First-principles data

Compound & Symmetry & System & Theory & Result & experiment \\
\hline
Al2InGaO6 & R3 & -2% biaxial strain in the (0001) plane & SevenNet-0 (machine-learned potential) & volume 9.7 Å³ per atom & - \\
RbGaCuN2 & P-4m2 & +3% uniaxial strain along [001], other dimensions held & PBE & density of states within about 0.2 eV of the Fermi level 0.783 states/eV per atom; energy relative to the unstrained cell 3.846 meV/atom; uniaxial stress, positive in tension 2.152 GPa & - \\
Ti$_{7}$NiSi$_{8}$ & Cm & (100) biaxial strain, ε = +1.6% & PBE & density of states within about 0.4 eV of the Fermi level 0.519 states/eV per atom; energy relative to the unstrained cell 5.686 meV/atom; mean in-plane stress, positive in tension 3.760 GPa & - \\
GdTl$_{3}$ & Pm$\bar{3}$m & - & PBE & bulk modulus 44 GPa & - \\
B20 PtAl & P2$_{1}$3 & at p = 9 GPa & EAM (force field) & volume 14.5 Å³ per atom & - \\
cubic K$_{3}$Sb & - & at p = 1 GPa & MACE-MPA-0 (machine-learned potential) & lowest optical phonon at the zone centre (negative if imaginary) 80.79 cm⁻¹ & - \\
rock-salt SnAs & Fm-3m & - & PBE & lattice constant a 5.804 Å; density 6.578 g/cm³; mean distance to the nearest neighbour 2.902 Å & a = 5.725 Å (rock salt) \\
Rh2O3(III)-type In$_{2}$O$_{3}$ & - & strained +2.25% in shear between [100] and [001] & PBE0 & calculated smallest direct gap 3.344 eV & unstrained In2O3 (cubic, Ia-3): band gap 2.8 eV (direct) \\